With revPBE, we obtain for a (010)-oriented surface of diaspore (HAlO2) (t_film = 7.1 Å) an electron affinity of 2.33 eV.

With HSE06@PBE, we obtain for a (001)-oriented surface of reidite (ZrSiO4) (t_film = 10.5 Å) an electron affinity of 2.44 eV.